Simulation summary

r2SCAN+SOC run on tetragonal Sn2ScLa9 (P4/mmm, tetragonal), neutral tin vacancy, relative to the pure elements, supercell of 24 atoms (remark: doubtful: it includes the strain energy of another functional's geometry) finished: formation enthalpy = 3.8 eV
LAK run on monoclinic Al2O3 (Pm, monoclinic), neutral oxygen vacancy (site 1 of 9), 30-atom simulation cell, Al-rich chemical potentials (remark: doubtful: it includes the strain energy of another functional's geometry) finished: formation enthalpy = 1.4 eV